{"compound": "a-Al3O3N", "system": "reaction Al-N + H2 → Al-H + H-N of one molecule with one Al-N bond, at one 1.89 Å bond picked as typical, with the attacked Al bonded to 1 O and 3 N, and the leaving N to 4 Al at angles of 82°, 88° and 114° to the bond, before the molecule comes", "method": "r²SCAN+rVV10", "remark": "a learned potential made the glass", "net Bader charge of the aluminum atom under attack [e]": 2.41, "QTAIM charge of the leaving N atom [e]": -2.39}